Computed values

Ni(CH2CHCH2)(ad) → Ni(CH2CHCH)(ad) + H(ad) on Al/Ni-terminated NiAl(110) precovered with 12.8 × 10¹⁴ Al atoms/cm², lateral cell area: 0.94 nm² by harmonic transition-state theory on r2SCAN+rVV10//rev-vdW-DF2 (remark: the same calculation in rev-vdW-DF2 missed its lab check on clean surfaces' barriers; the barrier may be too high, as the path starts above the reactants' lowest state; the surface itself rearranges; the barrier may be too low, as DFT didn't follow the whole path) → log10 of the forward rate coefficient in s⁻¹ at 200 °C -6.3, log10 of the forward rate coefficient in s⁻¹ at 300 °C -3.2, log10 of the forward rate coefficient in s⁻¹ at 400 °C -1.0, log10 of the reverse rate constant in s⁻¹ at 300 °C, per site at unit coverages 2.3
Al(C2H5)2* dissociation into Al(C2H5)* and C2H5* on the Al-terminated θ-CuAl2(001) surface by harmonic transition-state theory on optB88-vdW//rev-vdW-DF2 (remark: the same calculation in rev-vdW-DF2 missed its lab check on barriers) → log10 of the forward rate coefficient in s⁻¹ at 200 °C 11.9, log10 of the forward rate coefficient in s⁻¹ at 300 °C 12.0, log10 of the forward rate coefficient in s⁻¹ at 400 °C 12.1, log10 of the reverse rate constant in s⁻¹ at 300 °C, per site at unit coverages 9.2
the reaction CH3CHC* → CH2CHC* + H* on Si-terminated NiSi2(111) by harmonic transition-state theory on r2SCAN+rVV10//rev-vdW-DF2 (remark: the same calculation in rev-vdW-DF2 missed its lab check on barriers) → log10 of the forward rate coefficient in s⁻¹ at 200 °C 2.5, log10 of the forward rate coefficient in s⁻¹ at 300 °C 4.4, log10 of the forward rate coefficient in s⁻¹ at 400 °C 5.7, log10 of the reverse rate constant in s⁻¹ at 300 °C, per site at unit coverages 2.2
*ScI3 → *ScI2 + *I on the Al/Sc-terminated Al3Sc(111) facet by harmonic transition-state theory on r2SCAN+rVV10//rev-vdW-DF2 (remark: the same calculation in rev-vdW-DF2 missed its lab check on barriers) → log10 of the forward rate coefficient in s⁻¹ at 200 °C 4.4, log10 of the forward rate coefficient in s⁻¹ at 300 °C 5.8, log10 of the forward rate coefficient in s⁻¹ at 400 °C 6.8, log10 of the reverse rate constant in s⁻¹ at 300 °C, per site at unit coverages 11.2, reactive sticking coefficient at 300 °C (log10) 0.0
the reaction Si(CH3)(OC(CF3)(CHC(CF3)(O)))* → hfac* + SiCH3* on Cu(111), hfac: hexafluoroacetylacetonate by harmonic transition-state theory on RPBE//rev-vdW-DF2 → log10 of the forward rate coefficient in s⁻¹ at 200 °C 13.0, log10 of the forward rate coefficient in s⁻¹ at 300 °C 13.1, log10 of the forward rate coefficient in s⁻¹ at 400 °C 13.1, log10 of the reverse rate constant in s⁻¹ at 300 °C, per site at unit coverages 9.8
reaction HCOOH* → CHOH* + O* on Rh(211) precovered with 1.7 hfac per nm², 1.78 nm² cell, hfac: hexafluoroacetylacetonate by harmonic transition-state theory on RPBE//rev-vdW-DF2 (remark: the search may have missed a lower arrangement of the layer) → log10 of the forward rate coefficient in s⁻¹ at 200 °C -1.4, log10 of the forward rate coefficient in s⁻¹ at 300 °C 1.0, log10 of the forward rate coefficient in s⁻¹ at 400 °C 2.6, log10 of the reverse rate constant in s⁻¹ at 300 °C, per site at unit coverages 1.8
reaction MoO2(acac)2* → MoO(acac)2* + O* on Mo(321), acac: acetylacetonate by harmonic transition-state theory on RPBE//rev-vdW-DF2 (remark: the barrier may be far too high, as the path may not begin at the reactant's lowest pose) → log10 of the forward rate coefficient in s⁻¹ at 200 °C -2.3, log10 of the forward rate coefficient in s⁻¹ at 300 °C 0.3, log10 of the forward rate coefficient in s⁻¹ at 400 °C 2.2, log10 of the reverse rate constant in s⁻¹ at 300 °C, per site at unit coverages -7.8, reactive sticking coefficient at 300 °C (log10) 0.0
SiCH3(ads) → CH3(ads) + Si(ads) on the W(110) surface by harmonic transition-state theory on r2SCAN+rVV10//rev-vdW-DF2 (remark: the same calculation in rev-vdW-DF2 missed its lab check on barriers) → log10 of the forward rate coefficient in s⁻¹ at 200 °C -1.1, log10 of the forward rate coefficient in s⁻¹ at 300 °C 1.2, log10 of the forward rate coefficient in s⁻¹ at 400 °C 2.8, log10 of the reverse rate constant in s⁻¹ at 300 °C, per site at unit coverages 1.2
reaction Ti(CH3NCH2)(N(CH3)2)2(Cp)* → Ti(N(CH3)2)2(Cp)* + CH3NCH2* on N/Ti-terminated TiN(100) by harmonic transition-state theory on RPBE//rev-vdW-DF2 → log10 of the forward rate coefficient in s⁻¹ at 200 °C 0.0, log10 of the forward rate coefficient in s⁻¹ at 300 °C 2.4, log10 of the forward rate coefficient in s⁻¹ at 400 °C 4.1, log10 of the reverse rate constant in s⁻¹ at 300 °C, per site at unit coverages -1.3
dissociation of adsorbed SiBrI into SiBr* and I* on Si-terminated C54 TiSi2(111) by harmonic transition-state theory on RPBE//rev-vdW-DF2 (remark: no saddle, as the path falls straight to the products) → log10 of the forward rate coefficient in s⁻¹ at 200 °C 7.6, log10 of the forward rate coefficient in s⁻¹ at 300 °C 8.5, log10 of the forward rate coefficient in s⁻¹ at 400 °C 9.2, log10 of the reverse rate constant in s⁻¹ at 300 °C, per site at unit coverages 8.0
reaction cyclo[C(CH2CH3)(SiH)CHCHCHCH]* → (EtCp)* + SiH* on Ni/Si-terminated NiSi(010) (axes b < a < c) by harmonic transition-state theory on r2SCAN+rVV10//rev-vdW-DF2 (remark: the same calculation in rev-vdW-DF2 missed its lab check on barriers) → log10 of the forward rate coefficient in s⁻¹ at 200 °C 4.6, log10 of the forward rate coefficient in s⁻¹ at 300 °C 6.1, log10 of the forward rate coefficient in s⁻¹ at 400 °C 7.2, log10 of the reverse rate constant in s⁻¹ at 300 °C, per site at unit coverages 2.0
chlorine abstraction from adsorbed Al(Me-amd)Cl by the aluminum/rhodium-terminated (110) face of RhAl to leave Al(Me-amd) and Cl on the surface, Me-amd: N,N'-dimethylacetamidinate by harmonic transition-state theory on r2SCAN+rVV10//rev-vdW-DF2 (remark: the same calculation in rev-vdW-DF2 missed its lab check on barriers) → log10 of the forward rate coefficient in s⁻¹ at 200 °C 10.9, log10 of the forward rate coefficient in s⁻¹ at 300 °C 11.5, log10 of the forward rate coefficient in s⁻¹ at 400 °C 11.9, log10 of the reverse rate constant in s⁻¹ at 300 °C, per site at unit coverages 9.8
reaction CoCp2* → Co(cyclo[CCHCHCHCH])(Cp)* + H* on Co/Si-terminated CoSi(100) precovered with 20.5 Co per nm², lateral cell area: 1.56 nm² by harmonic transition-state theory on optB88-vdW//rev-vdW-DF2 (remark: the same calculation in rev-vdW-DF2 missed its lab check on clean surfaces' barriers; it may split as it lands; may be too fast, as any rise to the separated fragments isn't counted) → log10 of the forward rate coefficient in s⁻¹ at 200 °C 8.8, log10 of the forward rate coefficient in s⁻¹ at 300 °C 9.5, log10 of the forward rate coefficient in s⁻¹ at 400 °C 10.1
HCHO(ads) → HCO(ads) + H(ads) on the Ru(10-11) surface by harmonic transition-state theory on RPBE//rev-vdW-DF2 → log10 of the forward rate coefficient in s⁻¹ at 200 °C 12.5, log10 of the forward rate coefficient in s⁻¹ at 300 °C 12.6, log10 of the forward rate coefficient in s⁻¹ at 400 °C 12.7, log10 of the reverse rate constant in s⁻¹ at 300 °C, per site at unit coverages 7.6, reactive sticking coefficient at 300 °C (log10) 0.0
the reaction cyclo[CH(O)CH2CH2CHCHCH2CH2CH]* + O* → cyclo[CCH2CH2CHCH(O)CH2CH2CH]* + OH* on Ir(211) by harmonic transition-state theory on optB88-vdW//rev-vdW-DF2 (remark: the same calculation in rev-vdW-DF2 missed its lab check on barriers; a lower path, on which other bonds change too, may exist) → log10 of the forward rate constant in s⁻¹ at 200 °C, per site at unit coverages -3.4, log10 of the forward rate constant in s⁻¹ at 300 °C, per site at unit coverages -0.3, log10 of the forward rate constant in s⁻¹ at 400 °C, per site at unit coverages 1.9, log10 of the reverse rate constant in s⁻¹ at 300 °C, per site at unit coverages -3.3
*SiHCH2CHCH2 → *SiCH2CHCH2 + *H on the Co/Si-terminated CoSi2(110) facet by harmonic transition-state theory on rev-vdW-DF2 (remark: this method missed its lab check on barriers; the surface itself rearranges; the saddle has no imaginary mode on a rigid slab) → log10 of the forward rate coefficient in s⁻¹ at 200 °C 7.1, log10 of the forward rate coefficient in s⁻¹ at 300 °C 8.5, log10 of the forward rate coefficient in s⁻¹ at 400 °C 9.6
CH2OH(ads) → CHOH(ads) + H(ads) on the Co(0001) surface by harmonic transition-state theory on RPBE//rev-vdW-DF2 → log10 of the forward rate coefficient in s⁻¹ at 200 °C 9.9, log10 of the forward rate coefficient in s⁻¹ at 300 °C 10.5, log10 of the forward rate coefficient in s⁻¹ at 400 °C 10.9, log10 of the reverse rate constant in s⁻¹ at 300 °C, per site at unit coverages 7.3
the reaction Al(C2H5)(Cp)* → Al(C2H5)* + (Cp)* on Al-terminated Al3Ti(110) by harmonic transition-state theory on r2SCAN+rVV10//rev-vdW-DF2 (remark: the same calculation in rev-vdW-DF2 missed its lab check on barriers; the saddle has no imaginary mode on a rigid slab) → log10 of the forward rate coefficient in s⁻¹ at 200 °C 10.2, log10 of the forward rate coefficient in s⁻¹ at 300 °C 10.6, log10 of the forward rate coefficient in s⁻¹ at 400 °C 10.9, log10 of the reverse rate constant in s⁻¹ at 300 °C, per site at unit coverages 9.0
the reaction MoH* + H* → Mo* + H2* on Mo/N-terminated β-Mo2N(001) by harmonic transition-state theory on r2SCAN+rVV10//rev-vdW-DF2 (remark: the same calculation in rev-vdW-DF2 missed its lab check on barriers; only an estimate, as no saddle converged) → log10 of the forward rate constant in s⁻¹ at 200 °C, per site at unit coverages 3.0, log10 of the forward rate constant in s⁻¹ at 300 °C, per site at unit coverages 4.7, log10 of the forward rate constant in s⁻¹ at 400 °C, per site at unit coverages 6.0, log10 of the reverse rate constant in s⁻¹ at 300 °C, per site at unit coverages 10.6
reaction MoH2Cp2* → MoH2(cyclo[CCHCHCHCH])(Cp)* + H* on Si-terminated Mo3Si(110) by harmonic transition-state theory on rev-vdW-DF2 (remark: this method missed its lab check on barriers) → log10 of the forward rate coefficient in s⁻¹ at 200 °C 12.1, log10 of the forward rate coefficient in s⁻¹ at 300 °C 12.3, log10 of the forward rate coefficient in s⁻¹ at 400 °C 12.5, log10 of the reverse rate constant in s⁻¹ at 300 °C, per site at unit coverages 2.1, reactive sticking coefficient at 300 °C (log10) 0.0
loss of one H atom from adsorbed CH3C(CH2)N to the surface, forming CH3C(CH)N* and H*, on Al-terminated Al3Ta(110) by harmonic transition-state theory on RPBE//rev-vdW-DF2 → log10 of the forward rate coefficient in s⁻¹ at 200 °C -0.4, log10 of the forward rate coefficient in s⁻¹ at 300 °C 1.9, log10 of the forward rate coefficient in s⁻¹ at 400 °C 3.5, log10 of the reverse rate constant in s⁻¹ at 300 °C, per site at unit coverages 4.1
the reaction MoH2Cp2* → MoHCp2* + H* on Si-terminated tetragonal MoSi2(112) by harmonic transition-state theory on optB88-vdW//rev-vdW-DF2 (remark: the same calculation in rev-vdW-DF2 missed its lab check on barriers) → log10 of the forward rate coefficient in s⁻¹ at 200 °C 9.0, log10 of the forward rate coefficient in s⁻¹ at 300 °C 9.7, log10 of the forward rate coefficient in s⁻¹ at 400 °C 10.2, log10 of the reverse rate constant in s⁻¹ at 300 °C, per site at unit coverages 1.8, reactive sticking coefficient at 300 °C (log10) 0.0
the reaction CH3OH* → CH3* + OH* on Al-terminated γ-TiAl(110) by harmonic transition-state theory on r2SCAN+rVV10//rev-vdW-DF2 (remark: the same calculation in rev-vdW-DF2 missed its lab check on barriers; the energy of spin polarization is rev-vdW-DF2's; the program warned about an electronic state; the slab's lower magnetic state isn't used) → log10 of the forward rate coefficient in s⁻¹ at 200 °C 1.5, log10 of the forward rate coefficient in s⁻¹ at 300 °C 3.6, log10 of the forward rate coefficient in s⁻¹ at 400 °C 5.2, log10 of the reverse rate constant in s⁻¹ at 300 °C, per site at unit coverages -7.6, reactive sticking coefficient at 300 °C (log10) -5.7
reaction cyclo[CH(SiCl)CHCHCHCH]* → (Cp)* + SiCl* on Si-terminated ZrSi2(021) (axes c < a < b) by harmonic transition-state theory on rev-vdW-DF2 (remark: this method missed its lab check on barriers) → log10 of the forward rate coefficient in s⁻¹ at 200 °C 11.1, log10 of the forward rate coefficient in s⁻¹ at 300 °C 11.6, log10 of the forward rate coefficient in s⁻¹ at 400 °C 12.0, log10 of the reverse rate constant in s⁻¹ at 300 °C, per site at unit coverages 5.2
the reaction CH2OH* → HCHO* + H* on Al-terminated RuAl(100) by harmonic transition-state theory on r2SCAN+rVV10//rev-vdW-DF2 (remark: the same calculation in rev-vdW-DF2 missed its lab check on barriers) → log10 of the forward rate coefficient in s⁻¹ at 200 °C 7.7, log10 of the forward rate coefficient in s⁻¹ at 300 °C 8.5, log10 of the forward rate coefficient in s⁻¹ at 400 °C 9.1, log10 of the reverse rate constant in s⁻¹ at 300 °C, per site at unit coverages 7.2
cleavage of CH3CH* into CH3* and CH* on PtSi(011) terminated by Si (axis convention b < a < c) by harmonic transition-state theory on rev-vdW-DF2 (remark: this method missed its lab check on barriers) → log10 of the forward rate coefficient in s⁻¹ at 200 °C -10.5, log10 of the forward rate coefficient in s⁻¹ at 300 °C -6.3, log10 of the forward rate coefficient in s⁻¹ at 400 °C -3.4
loss of one Cl atom from adsorbed SiClF3 to the surface, forming SiF3* and Cl*, on Si-terminated TaSi2(10-12) by harmonic transition-state theory on rev-vdW-DF2 (remark: this method missed its lab check on barriers) → log10 of the forward rate coefficient in s⁻¹ at 200 °C 6.8, log10 of the forward rate coefficient in s⁻¹ at 300 °C 7.7, log10 of the forward rate coefficient in s⁻¹ at 400 °C 8.4, log10 of the reverse rate constant in s⁻¹ at 300 °C, per site at unit coverages 0.4, reactive sticking coefficient at 300 °C (log10) -5.9
the reaction CH2C* → CH2* + C* on Si-terminated HfSi(210) (axes b < c < a) by harmonic transition-state theory on optB88-vdW//rev-vdW-DF2 (remark: the same calculation in rev-vdW-DF2 missed its lab check on barriers) → log10 of the forward rate coefficient in s⁻¹ at 200 °C -8.2, log10 of the forward rate coefficient in s⁻¹ at 300 °C -4.5, log10 of the forward rate coefficient in s⁻¹ at 400 °C -1.9
SiH2N(CH3)2* → N(CH3)2* + SiH2* reaction on nickel-terminated δ-Ni2Si(100) (axes b < a < c) by harmonic transition-state theory on rev-vdW-DF2 (remark: this method missed its lab check on barriers) → log10 of the forward rate coefficient in s⁻¹ at 200 °C -0.5, log10 of the forward rate coefficient in s⁻¹ at 300 °C 1.8, log10 of the forward rate coefficient in s⁻¹ at 400 °C 3.4, log10 of the reverse rate constant in s⁻¹ at 300 °C, per site at unit coverages 7.0
surface reaction SiHN(C(CH3)(NCH3))(CH3)(ads) → SiN(C(CH3)(NCH3))(CH3)(ads) + H(ads) on IrSi(011) with Si termination (lattice parameters b < a < c) by harmonic transition-state theory on rev-vdW-DF2 (remark: this method missed its lab check on barriers) → log10 of the forward rate coefficient in s⁻¹ at 200 °C 7.1, log10 of the forward rate coefficient in s⁻¹ at 300 °C 8.1, log10 of the forward rate coefficient in s⁻¹ at 400 °C 8.9, log10 of the reverse rate constant in s⁻¹ at 300 °C, per site at unit coverages 7.2
the reaction CH3C(CH3)C(CH3)CH3* → CH3C(CH2)C(CH3)CH3* + H* on Ru/Si-terminated CsCl-type RuSi(110) by harmonic transition-state theory on RPBE//rev-vdW-DF2 (remark: the reactant is unbound in this method, so this means little) → log10 of the forward rate coefficient in s⁻¹ at 200 °C 3.8, log10 of the forward rate coefficient in s⁻¹ at 300 °C 5.4, log10 of the forward rate coefficient in s⁻¹ at 400 °C 6.5